{"formula": "Zr5Fe4Rh", "sg": "P4/mmm", "case": "(110) surface, 6.7 Å film", "xc": "GGA-PBEsol", "surface energy [J/m2]": 2.13}
{"formula": "Co₄Ge₃Mn₄SnTi₄", "sg": "P-43m, #215", "xc": "GGA-PBEsol", "formation energy [eV/atom]": -0.44}
{"formula": "Co5NiS8", "sg": "I-4m2", "case": "neutral Ni-on-S antisite (next to 3 Co and 1 Ni), 28-atom cell", "xc": "PBEsol+DMFT", "largest lasting moment of a d shell in the paramagnet [μB]": 0.773, "largest instantaneous moment of a d shell [μB]": 1.613}
{"formula": "Fe₄Si₂Zr", "sg": "P4₂/mnm, #136", "xc": "MS-PBEl", "theoretical band gap [eV]": 0.00}
{"formula": "WMoO6", "sg": "Pm", "case": "sheet, 1 layer", "xc": "DFT-LDA", "remark": "doubtful: it includes the strain energy of another functional's geometry", "formation energy [eV/atom]": -2.31}
{"formula": "L12 TaRh3", "sg": "Pm-3m", "case": "Bi substituting for Ta, 1 in 8", "xc": "r2SCAN meta-GGA", "density of states within about 0.4 eV of the Fermi level [states/eV per atom]": 0.591}
{"formula": "C₄HfSi₂Ta (11-20)", "sg": "P3m1, #156", "case": "8.1 Å film", "xc": "r2SCAN meta-GGA", "mean distance to the nearest neighbour [Å]": 1.927, "distance between the film's outermost nuclei [Å]": 7.237, "shortest distance between two atoms [Å]": 1.788}
{"formula": "Al₃In₂P₂Sb₃", "sg": "Cm, #8", "case": "neutral Oᵢ, 30-atom cell", "xc": "GGA-PBEsol", "theoretical gap between filled and empty levels [eV]": 0.000}
{"formula": "InPt₃", "sg": "I4/mmm, #139", "xc": "DFT-LDA", "density of states within about 0.2 eV of the Fermi level [states/eV per atom]": 0.852, "mean Fermi velocity [10⁵ m/s]": 3.433}
{"formula": "TeO3", "sg": "P6322", "case": "V substituting for Te, 1 in 12", "xc": "r2SCAN meta-GGA", "lattice constant a [Å]": 4.769, "lattice constant c [Å]": 4.439, "mean distance from the doped site to its 6 nearest neighbours [Å]": 1.866, "change in volume per atom [%]": -0.264}
{"formula": "Ti2VO6", "sg": "P42/mnm", "case": "neutral V vacancy, 36-atom cell, from the pure elements", "xc": "HSE06 hybrid DFT", "remark": "doubtful: it includes the strain energy of another functional's geometry", "formation energy [eV]": 11.43}
{"formula": "SSe₂SnTe₃W₂", "case": "two-dimensional structure", "xc": "MACE-MPA-0 (machine-learned potential)", "energy of mixing from W2SnS4Se2 and W2SnTe4Se2 as such sheets [meV/atom]": 29.48}
{"formula": "O₇Si₂V₂", "sg": "Fd-3m, #227", "xc": "r2SCAN meta-GGA", "lattice constant a [Å]": 9.115}
{"formula": "RuCo4Si5", "sg": "P4/mmm", "xc": "PET-OMat-S (machine-learned potential)", "formation energy [eV/atom]": -0.44}
{"formula": "HfNbTe₄", "sg": "P-3m1, #164", "case": "neutral V(Nb), 24-atom cell", "xc": "vdW-DF-cx", "density of states within about 0.4 eV of the Fermi level [states/eV per atom]": 0.475}
{"formula": "Ni₃Sn (100)", "sg": "I4/mmm, #139", "case": "5.6 Å film", "xc": "GGA-PBEsol", "surface energy [J/m2]": 1.94}